At the HSE06 ΔSCF on r2SCAN+rVV10 geometries level, a surface Zr atom (bonded to 6 O, and to N of the adsorbate; 0.8 Å below the adsorbate-free surface's top heavy atom; one of 2 alike) beside intact adsorbed Zr(NEtMe)4 on ZrO₂(1̄11) (monoclinic, clean surface) (coverage = 0.75/nm2) (remark: its lab check passed, but had no case like this; its calibration, in a metal, may not carry over; less sure for a transition metal in a compound) shows a Zr 3d5/2 binding energy (referenced to the vacuum level of the adsorbate-free surface, calibrated to one measured line) of 186.46 eV.